Compound & Symmetry & Case & Functional & Result \\
\hline
clean (111) surface of copper & - & surface Cu atom (bonded to 9 Cu, and to O of the adsorbate; 0.1 Å above the adsorbate-free surface's top heavy atom) beside intact adsorbed tBuOH, coverage 1.14 per nm² & r²SCAN on r²SCAN+rVV10 geometries & Bader atomic charge q(Cu) in the electronic ground state 0.16 e; final-state partial charge on Cu from Bader analysis, including the charge of the core hole 0.66 e \\
SiTi & #62 & copper diffusion by exchange with a vacancy, on Ti's site, paired with a vacancy of Ti, axes b < c < a & r²SCAN & q$_{Bader}$(Cu) at the transition state 0.05 e; Cu magnetic moment at the saddle point 0 Bohr magnetons; relaxation volume ΔV$_{rel}$ at the transition state 3.3 Å3; nearest copper-silicon distance at the transition state 2.45 Å; nearest copper-titanium distance at the transition state 2.90 Å \\